Compound, System, Method, Remark, Result
transformation of CH3C(O)OOH plus GeF(GeH3)3 into CH3COOH plus GeF(GeH3)2(OGeH3) under aqueous conditions, "pure water as a continuum only, non-dissociated solutes at 1 mol/L", LC-ωPBE-D3(BJ)/SMD//B3LYP-D4, checked against only a few measurements, Gibbs free energy of reaction at 25 °C -368.1 kJ/mol
α-cristobalite SiO2(101) with 4.9 single silanols per nm², "HfCl4 adsorbed, 1.63 nm² cell", r2SCAN+rVV10, -, change in surface dipole moment per simulation cell upon adsorption (positive when its positive end faces outward) -0.65 e Å; zero-point energy correction to the adsorption energy 0.03 eV; adsorption entropy from harmonic vibrational frequencies at 250 °C and 1 bar -191 J/(mol K)
the reaction CH2NH2* → CHNH2* + H* on Al-terminated γ-TiAl(110), -, r2SCAN+rVV10//rev-vdW-DF2, the same calculation in rev-vdW-DF2 missed its lab check; the slab's lower magnetic state isn't used, "intrinsic activation energy of the surface step, from the adsorbed reactant 0.97 eV"
"SrHfO3 (perovskite, 8 f.u. cell, 1 La in place of Sr, 1 N in place of O)", "stress-free Pm cell, most stable ordering found, pseudocubic frame with a ≤ b ≤ c, single-domain state at 0 K, strain held fixed", PBEsol, "the same calculation in r2SCAN+rVV10 missed its lab check; the cell is polar, so this may be a frozen ferroelectric's response", minimum principal static relative permittivity 30.0; median eigenvalue of the static permittivity tensor ε_s 32.6; largest principal zero-frequency dielectric constant 33.4
amorphous HfO2 with 6.7×10¹⁴ OH/cm², "reaction O-H* + Ru(EtCp)(NC4H4) → O-Ru(NC4H4)* + EtCpH (Ru(EtCp)(NC4H4) = (ethylcyclopentadienyl)(pyrrolyl)ruthenium), simulation cell cross-section 1.19 nm²", r2SCAN+rVV10, not checked against measurements; one patch of a glass that a learned potential made, "reaction energy before product desorption, relative to the separated reactants -0.41 eV; reaction energy from the separated reactants to the separated products 0.84 eV; by-product desorption energy 1.24 eV"
gaseous GaH2(NH2), name: amidodihydridogallium, ωB97X-D3(BJ), -, center-to-ligand Ga-H separation 1.559 angstrom; gallium–nitrogen distance 1.815 angstrom; θ(H–Ga–H) 126 degrees; ∠H–Ga–N 117 degrees
gaseous W(CO)4(NCMe), name: (acetonitrile)tetracarbonyltungsten, ωB97M-V without VV10//ωB97X-D3(BJ), -, dipole moment 10.67 D
wurtzite GaN, "O_i defect, charge -1, spin 1/2, about Cs symmetry, nucleus: Ga with 4 N at 1.83 to 1.97 Å, 1.83 Å from the atom with the most spin", PBEsol on HSE06 geometries, "this charge is never the stable one; the sign means little, as η is near 1", e²qQ/h for ⁶⁹Ga -23.2 MHz